{"compound": "Ga4Al4Te3SeS4", "space_group": "P3m1", "method": "r²SCAN+D3(BJ)", "mixing energy relative to GaAlTeS and GaAlSeS in the P3m1 structure [meV per atom]": 1.558}
{"compound": "(10-10) HfPtGe surface", "space_group": "P-62m", "system": "slab thickness = 17.4 Å", "method": "DFT-PBEsol", "average DOS within approximately ±0.2 eV of the Fermi level [states/eV per atom]": 0.574}
{"compound": "HfPd2In", "space_group": "P4/mmm", "system": "+1.6% biaxial strain in the (001) plane, indexed on the ordered cell", "method": "DFT-r2SCAN", "average DOS within approximately ±0.4 eV of the Fermi level [states/eV per atom]": 0.491}
{"compound": "(110) AgAl surface", "space_group": "P4/mmm", "system": "slab thickness = 10.1 Å", "method": "SOGGA", "work function φ [eV]": 4.38}
{"compound": "wurtzite-stannite MgCu2SiSe4", "method": "DFT-HSE06", "calculated max. energy gap near EF [eV]": 2.124, "calculated HOMO-LUMO energy gap ΔEHL [eV]": 2.124}
{"compound": "LiSr3TaO6", "space_group": "R-3c", "system": "neutral V_Ta defect, 44-atom simulation cell", "method": "AM05", "total spin magnetic moment of the cell [Bohr magnetons]": 5, "largest atomic spin magnetic moment [Bohr magnetons]": 0.479}
{"compound": "Ni8In2P", "space_group": "P4/mmm", "system": "S substituting for P, 1 in 4", "method": "DFT-r2SCAN", "average DOS within approximately ±0.4 eV of the Fermi level [states/eV per atom]": 0.753}
{"compound": "IrRh7", "space_group": "Fm-3m", "system": "Ni_Ir defect, substituted fraction x = 1/4", "method": "DFT (LDA)", "remark": "doubtful: it includes the strain energy of another functional's geometry", "substitution energy E_sub [eV]": 0.13}
{"compound": "Y6AsN2S2", "space_group": "C2/m", "method": "r²SCAN+D3(BJ)", "average DOS within approximately ±0.4 eV of the Fermi level [states/eV per atom]": 0.359}
{"compound": "Cu2In3", "space_group": "P-3m1", "method": "DFT-r2SCAN", "unit cell dimension a [Å]": 4.500, "lattice constant c [Å]": 5.487}
{"compound": "FeBiO4", "space_group": "Cmmm", "system": "neutral O interstitial, 24-atom cell, from the pure elements", "method": "DFT-PBEsol", "remark": "doubtful", "ΔEf [eV]": 0.35}
{"compound": "Ti2AlN MAX phase", "system": "Ag_Al defect, 12.5% Ag-doped", "method": "AM05", "average DOS within approximately ±0.4 eV of the Fermi level [states/eV per atom]": 0.462}
{"compound": "NbPd3Zn2", "space_group": "P4/mmm", "system": "Ta_Nb defect, substituted fraction x = 1/4", "method": "N12", "remark": "doubtful: it includes the strain energy of another functional's geometry", "substitution energy E_sub [eV]": 0.06}
{"compound": "RhWO5", "space_group": "Pmma", "method": "DFT-HSE06", "remark": "doubtful: it includes the strain energy of another functional's geometry", "E_form [eV atom⁻¹]": -1.35}
{"compound": "CuCdAlS3", "space_group": "Cm", "system": "(010) surface, 5.7 Å film", "method": "HISS", "conduction band minimum below the vacuum level [eV]": 3.70}
{"compound": "(10-11) Ta2NbIn2Se6 surface", "space_group": "R32", "system": "slab thickness = 15.2 Å", "method": "DFT-HSE06", "work function φ [eV]": 4.21}